Computed values

HSE06+D3(BJ) predicts that P<sub>S</sub> (site 2 of 2) in Ga<sub>3</sub>SSe<sub>2</sub> (space group No. 156) (substitution level 1/6) (remark: doubtful) has a total magnetic moment per cell of 1 μB. PBEsol predicts that Ag<sub>Fe</sub> in rhombohedral BiFeO<sub>3</sub> (space group No. 161) (substitution level 1/8) has a total magnetic moment per cell of 3 μB and a largest local spin magnetic moment μ<sub>spin</sub> of 3.541 μB. BEEF-vdW predicts that Ni substituting for Zn in chalcopyrite ZnSiP2 (space group I-42d) (1 in 8) (remark: doubtful: the moment doesn't fit the electron count, so bands are partly filled on this k-mesh) has a total magnetic moment per cell of 1.329 μB and a largest local spin magnetic moment μ<sub>spin</sub> of 0.646 μB. AM05 predicts that H<sub>O</sub> (site 4 of 4) in Ba<sub>2</sub>O<sub>7</sub>Si<sub>2</sub>Zn (space group No. 15) (substitution level 1/14) has a total magnetic moment per cell of 1 μB and a largest local spin magnetic moment μ<sub>spin</sub> of 0.314 μB. PBEsol predicts that B<sub>Si</sub> (site 1 of 2) in keatite (O<sub>2</sub>Si) (space group No. 96) (substitution level 1/12) has a total magnetic moment per cell of 1 μB and a largest local spin magnetic moment μ<sub>spin</sub> of 0.213 μB. r2SCAN+rVV10 gives S<sub>O</sub> (next to 1 Fe) in FeK<sub>2</sub>NaO<sub>3</sub> (space group No. 67) (substitution level 1/12) a total magnetic moment per cell of 0.000 μB and a largest local spin magnetic moment μ<sub>spin</sub> of 3.683 μB. r2SCAN predicts that Co substituting for Ni (site 1 of 4) in MgSc3Ni8 (space group Cm) (1 in 24) (remark: doubtful) has a total magnetic moment per cell of 2.332 μB. PBEsol predicts that neutral V<sub>Mg</sub> (site 1 of 2) in Mg<sub>3</sub>O<sub>4</sub>Zn (space group No. 15) (calculated in a cell of 32 atoms) (remark: doubtful: the moment doesn't fit the electron count, so bands are partly filled on this k-mesh) has a total magnetic moment per cell of 1.862 μB and a largest local spin magnetic moment μ<sub>spin</sub> of 0.208 μB. OFR2 predicts that neutral V<sub>Se</sub> in CsLiO<sub>4</sub>Se (space group No. 216) (calculated in a cell of 56 atoms) (remark: doubtful: the cell's symmetry or starting geometry may have kept it from a lower structure) has a total magnetic moment per cell of 6 μB and a largest local spin magnetic moment μ<sub>spin</sub> of 1.232 μB. PBEsol predicts that Cr<sub>Sc</sub> in 2H-CuO<sub>2</sub>Sc (Cr doping level: 25%) has a total magnetic moment per cell of 3 μB and a largest local spin magnetic moment μ<sub>spin</sub> of 2.879 μB. r2SCAN predicts that Ga substituting for Cu in CuPbF6 (space group P-1) (1 in 4) has a total magnetic moment per cell of 2.074 μB and a largest local spin magnetic moment μ<sub>spin</sub> of 0.755 μB. AM05 gives Mg substituting for Sc (site 2 of 2) in YSc2GaN4 (space group Pm) (1 in 8) (remark: doubtful) a total magnetic moment per cell of 0.411 μB and a largest local spin magnetic moment μ<sub>spin</sub> of 0.057 μB.